DFT results

compound, symmetry, method, result
La11Mn3C18, R-3, r2SCAN, m*_DOS (electrons) 1.3 mₑ; electron effective density of states (Nc) at room temperature 3.9e+19 cm⁻³; splitting between the lowest and second-lowest conduction bands 0.01 eV; effective mass of holes 1.2 mₑ; density-of-states mass md* for holes 3.2 mₑ; effective density of states in the valence band at room temperature 1.5e+20 cm⁻³
BaHgBr4, I41/a, r2SCAN+rVV10, m*_DOS (electrons) 0.44 mₑ; electron effective density of states (Nc) at room temperature 7.4e+18 cm⁻³; splitting between the lowest and second-lowest conduction bands 0.90 eV; effective mass of holes 3.0 mₑ; density-of-states mass md* for holes 6.8 mₑ; effective density of states in the valence band at room temperature 4.4e+20 cm⁻³
FeIn2Te4, I-4, r2SCAN+rVV10, m*_DOS (electrons) 1.3 mₑ; electron effective density of states (Nc) at room temperature 3.7e+19 cm⁻³; energy separation to the next conduction band of the same spin 0.39 eV; effective mass of holes 3.6 mₑ; density-of-states mass md* for holes 4.6 mₑ; effective density of states in the valence band at room temperature 2.5e+20 cm⁻³
Sr2Cd(BO3)2, C2/m, r2SCAN, m*_DOS (electrons) 0.47 mₑ; electron effective density of states (Nc) at room temperature 8.2e+18 cm⁻³; splitting between the lowest and second-lowest conduction bands 1.34 eV; effective mass of holes 1.8 mₑ; density-of-states mass md* for holes 5.8 mₑ; effective density of states in the valence band at room temperature 3.5e+20 cm⁻³
Rb2MoI2Br4, C2/m, r2SCAN+U+rVV10, m*_DOS (electrons) 2.5 mₑ; electron effective density of states (Nc) at room temperature 9.8e+19 cm⁻³; energy separation to the next conduction band of the same spin 1.29 eV; effective mass of holes 1.6 mₑ; density-of-states mass md* for holes 3.6 mₑ; effective density of states in the valence band at room temperature 1.7e+20 cm⁻³
Pb2NdAl3O8, Pn-3m, r2SCAN, m*_DOS (electrons) 1.8 mₑ; electron effective density of states (Nc) at room temperature 5.9e+19 cm⁻³; splitting between the lowest and second-lowest conduction bands 0.00 eV; effective mass of holes 2.9 mₑ; density-of-states mass md* for holes 6.5 mₑ; effective density of states in the valence band at room temperature 4.1e+20 cm⁻³
RbMoF6, Immm, r2SCAN+U, m*_DOS (electrons) 15 mₑ; electron effective density of states (Nc) at room temperature 1.5e+21 cm⁻³; energy separation to the next conduction band of the same spin 0.00 eV; separation between Ec↑ and Ec↓ 0.53 eV; density-of-states mass md* for holes 18 mₑ; effective density of states in the valence band at room temperature 2e+21 cm⁻³
RbClO3, R3m, r2SCAN, m*_DOS (electrons) 2.2 mₑ; electron effective density of states (Nc) at room temperature 8.2e+19 cm⁻³; splitting between the lowest and second-lowest conduction bands 0.00 eV; effective mass of holes 3.9 mₑ; density-of-states mass md* for holes 4.1 mₑ; effective density of states in the valence band at room temperature 2.1e+20 cm⁻³
Ag6SeSCl2, P1, r2SCAN, m*_DOS (electrons) 0.26 mₑ; electron effective density of states (Nc) at room temperature 3.3e+18 cm⁻³; splitting between the lowest and second-lowest conduction bands 2.01 eV; effective mass of holes 1.6 mₑ; density-of-states mass md* for holes 3.4 mₑ; effective density of states in the valence band at room temperature 1.5e+20 cm⁻³
β-Li2BeSiO4, -, r2SCAN, m*_DOS (electrons) 0.57 mₑ; electron effective density of states (Nc) at room temperature 1.1e+19 cm⁻³; splitting between the lowest and second-lowest conduction bands 2.51 eV; effective mass of holes 3.6 mₑ; density-of-states mass md* for holes 4.0 mₑ; effective density of states in the valence band at room temperature 2e+20 cm⁻³
C12H18Br2N2O2, P-1, r2SCAN+rVV10, m*_DOS (electrons) 11 mₑ; electron effective density of states (Nc) at room temperature 9e+20 cm⁻³; splitting between the lowest and second-lowest conduction bands 0.07 eV; effective mass of holes 15 mₑ; density-of-states mass md* for holes 12 mₑ; effective density of states in the valence band at room temperature 1.1e+21 cm⁻³
Mg6SnO8, Fm-3m, r2SCAN, m*_DOS (electrons) 0.36 mₑ; electron effective density of states (Nc) at room temperature 5.5e+18 cm⁻³; splitting between the lowest and second-lowest conduction bands 3.38 eV; effective mass of holes 2.4 mₑ; density-of-states mass md* for holes 11 mₑ; effective density of states in the valence band at room temperature 9.7e+20 cm⁻³
La2MgHfO6, R-3, r2SCAN, m*_DOS (electrons) 7.5 mₑ; electron effective density of states (Nc) at room temperature 5.1e+20 cm⁻³; splitting between the lowest and second-lowest conduction bands 0.09 eV; effective mass of holes 1.5 mₑ; density-of-states mass md* for holes 1.7 mₑ; effective density of states in the valence band at room temperature 5.6e+19 cm⁻³
Ca2ScInO5, Cmc2_1, r2SCAN, m*_DOS (electrons) 0.42 mₑ; electron effective density of states (Nc) at room temperature 6.7e+18 cm⁻³; splitting between the lowest and second-lowest conduction bands 0.90 eV; effective mass of holes 2.5 mₑ; density-of-states mass md* for holes 7.3 mₑ; effective density of states in the valence band at room temperature 4.9e+20 cm⁻³
NaLaTi2O6, Pmn21, r2SCAN, m*_DOS (electrons) 1.9 mₑ; electron effective density of states (Nc) at room temperature 6.8e+19 cm⁻³; splitting between the lowest and second-lowest conduction bands 0.01 eV; effective mass of holes 3.6 mₑ; density-of-states mass md* for holes 7.7 mₑ; effective density of states in the valence band at room temperature 5.4e+20 cm⁻³
PaPu2O8, P1, r2SCAN, m*_DOS (electrons) 6.3 mₑ; electron effective density of states (Nc) at room temperature 4e+20 cm⁻³; energy separation to the next conduction band of the same spin 0.11 eV; separation between Ec↑ and Ec↓ 0.64 eV; effective mass of holes 15 mₑ; density-of-states mass md* for holes 9.6 mₑ
C10H13N3O6, P1, r2SCAN+rVV10, m*_DOS (electrons) 7.4 mₑ; electron effective density of states (Nc) at room temperature 5.1e+20 cm⁻³; splitting between the lowest and second-lowest conduction bands 0.04 eV; effective mass of holes 8.2 mₑ; density-of-states mass md* for holes 12 mₑ; effective density of states in the valence band at room temperature 1e+21 cm⁻³
Sr2ScO3Cl, P4/nmm, r2SCAN, m*_DOS (electrons) 0.68 mₑ; electron effective density of states (Nc) at room temperature 1.4e+19 cm⁻³; splitting between the lowest and second-lowest conduction bands 0.07 eV; effective mass of holes 1.8 mₑ; density-of-states mass md* for holes 3.7 mₑ; effective density of states in the valence band at room temperature 1.8e+20 cm⁻³
K3SbSe3, P2_13, r2SCAN+rVV10, m*_DOS (electrons) 11 mₑ; electron effective density of states (Nc) at room temperature 8.6e+20 cm⁻³; splitting between the lowest and second-lowest conduction bands 0.00 eV; effective mass of holes 9.6 mₑ; density-of-states mass md* for holes 15 mₑ; effective density of states in the valence band at room temperature 1.5e+21 cm⁻³
Cs2Li2SiO4, P-1, r2SCAN, m*_DOS (electrons) 0.55 mₑ; electron effective density of states (Nc) at room temperature 1e+19 cm⁻³; splitting between the lowest and second-lowest conduction bands 0.80 eV; effective mass of holes 5.4 mₑ; density-of-states mass md* for holes 5.9 mₑ; effective density of states in the valence band at room temperature 3.6e+20 cm⁻³
CuSCN, P6_3mc, r2SCAN, m*_DOS (electrons) 2.2 mₑ; electron effective density of states (Nc) at room temperature 8.4e+19 cm⁻³; splitting between the lowest and second-lowest conduction bands 0.60 eV; effective mass of holes 1.1 mₑ; density-of-states mass md* for holes 1.7 mₑ; effective density of states in the valence band at room temperature 5.6e+19 cm⁻³
BaMgS2, Pnma, r2SCAN+rVV10, m*_DOS (electrons) 0.53 mₑ; electron effective density of states (Nc) at room temperature 9.8e+18 cm⁻³; splitting between the lowest and second-lowest conduction bands 0.58 eV; effective mass of holes 1.1 mₑ; density-of-states mass md* for holes 2.5 mₑ; effective density of states in the valence band at room temperature 9.8e+19 cm⁻³
Cs2SCl4, I4/mmm, r2SCAN+rVV10, m*_DOS (electrons) 4.7 mₑ; electron effective density of states (Nc) at room temperature 2.5e+20 cm⁻³; splitting between the lowest and second-lowest conduction bands 0.52 eV; effective mass of holes 37 mₑ; density-of-states mass md* for holes 23 mₑ; effective density of states in the valence band at room temperature 2.7e+21 cm⁻³
K2PuI4Cl2, C2/m, r2SCAN+rVV10, m*_DOS (electrons) 16 mₑ; electron effective density of states (Nc) at room temperature 1.6e+21 cm⁻³; energy separation to the next conduction band of the same spin 0.22 eV; effective mass of holes 1.1 mₑ; density-of-states mass md* for holes 1.6 mₑ; effective density of states in the valence band at room temperature 5.1e+19 cm⁻³